Formula & Symmetry & System & Functional & Remark & Calculated band gap [eV] & lab value \\
\hline
ErWB$_4$ & #191 & - & r²SCAN & 4f levels left out & 0.00 & - \\
Sr$_2$ZrTi(BO$_3$)$_4$ & #148 & - & DD-RSH-CAM with spin-orbit coupling & - & 6.82 & - \\
cubic diamond (carbon) & - & treated as non-magnetic & r²SCAN & - & 4.36 & C (diamond, Fd-3m): band gap 5.45 eV (undoped) \\
Ca$_2$Ga$_3$Si$_3$O$_{12}$F & #11 & - & G0W0 with spin-orbit coupling & - & 6.93 & - \\